Calculated properties

Crystal & Space group & Method & Result \\
\hline
InCoO3 & #62 & r2SCAN+U & volume 10 Å³ per atom \\
Sn2CaGeTe4 & #10 & r2SCAN+rVV10 & mean Bader basin volume (Ca) 14.6 Å³; mean Bader basin volume (Sn) 25.5 Å³; mean Bader basin volume (Ge) 21.5 Å³; mean Bader basin volume (Te) 39.6 Å³ \\
AlNbTa2B8 & #191 & DFT (r2SCAN) & plasma frequency 6.01 eV; rms Fermi velocity 7.28 ×10⁵ m/s; resistivity times mean free path 10.5 ×10⁻¹⁶ Ω m²; lowest plasma frequency 5.01 eV; highest plasma frequency 6.44 eV; resistivity times mean free path along best axis 8.87 ×10⁻¹⁶ Ω m² \\
Np2LiK3Te6 & #12 & r2SCAN+rVV10 & hole mass (along b) 5.9 m_e; hole mass (at 8° from a) 6.6 m_e; hole mass (at 8° from the normal to the ab plane) 18 m_e \\
WNbTa2B4 & #38 & DFT (r2SCAN) & bulk modulus 308 GPa \\
Re4Sr7O19 & #12 & DFT (r2SCAN) & distance to the next valence band of its spin 0.01 eV \\
La2Pt4In3Si & P-4m2 & DFT (r2SCAN) & states at the Fermi level per eV per atom of its element (La 5d) 0.82; states at the Fermi level per eV per atom of its element (La 4f) 0.10; states at the Fermi level per eV per atom of its element (Pt 5d) 0.27; states at the Fermi level per eV per atom of its element (In 5s) 0.073; states at the Fermi level per eV per atom of its element (In 5p) 0.55; states at the Fermi level per eV per atom of its element (Si 3p) 0.28 \\
GaAu2Sc & #194 & DFT (r2SCAN) & shear modulus 45.8 GPa; Young's modulus 122 GPa; Poisson ratio 0.34; density 11.5 g/cm³; hydrostatic bulk modulus 124 GPa; universal anisotropy index 0.21 \\
NiIn(BO3)2 & P-1 & r2SCAN+U & electron density of states mass 3.8 m_e; effective density of conduction states at 300 K 1.9e+20 per cm³; distance to the next conduction band of its spin 2.09 eV; hole mass 2.6 m_e; hole density of states mass 5.9 m_e; effective density of valence states at 300 K 3.6e+20 per cm³ \\
Ir4TiLa2Si3 & #115 & DFT (r2SCAN) & interband ε2 (3 eV) 17; interband ε2 (5 eV) 10 \\
ErRbP2Se7 & #5 & r2SCAN+rVV10 & distance to the next valence band 0.11 eV \\
WCs2Br2F4 & #139 & r2SCAN+U+rVV10 & electron density of states mass 16 m_e; effective density of conduction states at 300 K 1.6e+21 per cm³; distance to the next conduction band of its spin 0.96 eV; hole mass 5.8 m_e; hole density of states mass 9.0 m_e; effective density of valence states at 300 K 6.8e+20 per cm³ \\
Fe3IBr7 & #1 & r2SCAN+U+rVV10 & mean electron mass 9.90 electron masses \\
ordered Mg3.5Zn0.5Pd & #156 & DFT (r2SCAN) & mean Bader charge (Mg) 1.42 e; mean Bader charge (Pd) -3.49 e; mean Bader charge (Zn) -2.97 e \\
Sn2MnSe3 & #62 & r2SCAN+rVV10 shifted to the HSE06 gap & refractive index at long wavelengths 3.46; electronic permittivity 12.0; refractive index at 589 nm 4.31; birefringence at long wavelengths 0.243; birefringence at 589 nm 0.865; onset of direct absorption at 1 per μm 1.18 eV \\
VRh & Cmmm & DFT (r2SCAN) & elastic constant (C11) 363 GPa; elastic constant (C12) 194 GPa; elastic constant (C13) 133 GPa; elastic constant (C22) 362 GPa; elastic constant (C23) 129 GPa; elastic constant (C33) 400 GPa \\
AgTlI3 & #11 & r2SCAN+rVV10 & calculated band gap with spin-orbit coupling 0.00 eV \\
VO(SO4)·6H2O & #2 & r2SCAN+U+rVV10 & electron density of states mass 11 m_e; effective density of conduction states at 300 K 9e+20 per cm³; distance to the next conduction band of its spin 0.03 eV; distance to the conduction bottom of the other spin 0.75 eV; hole mass 20 m_e; hole density of states mass 9.3 m_e \\
Y2AuS & Cmcm & DFT (r2SCAN) & wavelength (dip in reflectance) 400 nm; reflectance (dip in reflectance) 20 % \\
CrSbF4 & #31 & r2SCAN+U & electron density of states mass 4.6 m_e; effective density of conduction states at 300 K 2.5e+20 per cm³; distance to the next conduction band of its spin 0.00 eV; hole mass 1.6 m_e; hole density of states mass 2.1 m_e; effective density of valence states at 300 K 7.4e+19 per cm³ \\
TaRb2OF5 & #107 & DFT (r2SCAN) & hole mass (in the ab plane) 31 m_e \\
PdMn2Te4 & #12 & DFT (r2SCAN) & largest spin moment within a sphere 3.97 μB \\
HfZr12Zn3 & P4/mmm & DFT (r2SCAN) & energy of formation -0.1 eV per atom \\
Pb5Cu(SeO3)4Cl4 & C2/c & DFT (r2SCAN) & energy of formation -1.1 eV per atom \\